DFT results

[DFT (PBE)] Au1 Cu1 Sn2 (P-6m2), (11-20) face, film thickness 4.3 Å: mean nearest-neighbour (NN) spacing = 2.613 Å, height difference between the highest and lowest nuclei in the film = 2.808 Å, minimum distance between any two atoms = 2.465 Å
[DFT (r2SCAN)] rubidium hexafluorosilicate (Fm-3m), (110) face, film thickness 6.1 Å: mean nearest-neighbour (NN) spacing = 1.956 Å, height difference between the highest and lowest nuclei in the film = 5.084 Å, minimum distance between any two atoms = 1.681 Å
[DFT (PBE)] CoNiCu (Imm2), (010) surface, 9.0 Å film: mean nearest-neighbour (NN) spacing = 2.451 Å, height difference between the highest and lowest nuclei in the film = 7.251 Å, minimum distance between any two atoms = 2.426 Å
[DFT (PBE)] N2 Ta1 W1 (Pmc21), (010) face, film thickness 5.8 Å: mean nearest-neighbour (NN) spacing = 2.124 Å, height difference between the highest and lowest nuclei in the film = 4.132 Å, minimum distance between any two atoms = 2.093 Å